With MVS, we obtain for BaPb3O4 [Pm] a hole effective mass (harmonic mean over directions) of 1.074 m0. Calculations on a substitutional Te impurity at the Se site (next to 2 Pd and 1 Sn) in PdSnSe₄ (palladium tin selenide) [#12] (substituted fraction x = 1/24) with LDA (remark: doubtful: it includes the strain energy of another functional's geometry) yield a substitutional energy of 0.1 eV. With PBEsol, we obtain for AgAlO₂ (silver aluminum oxide) [#122] a density of 5.528 g/cc, a mean NN distance of 1.915 Å, a unit-cell parameter a of 4.925 Å, a cell length c of 8.264 Å and an average distance between O and its 4 nearest neighbours of 2.064 Å. With HSE06, we obtain for an InSiO₃(11-20) slab [#162] (slab thickness = 9.5 Å) a conduction band minimum below the vacuum level of 4.2 eV. With AM05, we obtain for a substitutional Br impurity at the Te site in Pt₂Bi₃Te (platinum bismuth telluride) [#147] (substituted fraction x = 1/6) a density of states N(E) averaged over approximately EF ± 0.4 eV of 0.464 states/eV per atom. Calculations on the (11-20) surface plane of Ir₂PdNi intermetallic [#166] (slab thickness = 5.4 Å) with vdW-DF-cx yield an E_vac − EF of 4.9 eV. Calculations on a nanosheet of Bi₂Sb₄SeTe₈ [#8] (1 monolayer) with r2SCAN+D3(BJ) (remark: doubtful) yield a conduction band minimum below the vacuum level of 4.2 eV. With r²SCAN, we obtain for In2Ga2Al2PN5 [C2] a volume of 14 A^3/atom.